ZnPtPd6 [P4/mmm] was studied in r2SCAN, where its formation energy equals -0.18 eV per atom.

HoCe2Rb3S6 [C2/m] was studied in r2SCAN+rVV10, where its net magnetisation (Ho-4f moments not included) equals 2 μB per formula unit and its μ0M excluding Ho 4f moments equals 0.068 T.

Within r2SCAN, CuRb2F5 [P4/mmm] is found to have a conduction-band density-of-states effective mass of 12 m₀, a conduction band effective density of states Nc at 300 K of 9.8e+20 per cm³, an energy distance to the next-lowest conduction band with the same spin orientation of 0.74 eV, a hole density-of-states effective mass of 31 m₀, a NV (300 K) of 4.3e+21 per cm³ and a ΔE to next VB (same spin) of 0.67 eV.

Within r2SCAN, Co5AgS8 [F-43m] is found to have a density of electronic states at εF of 0.32 per eV per atom.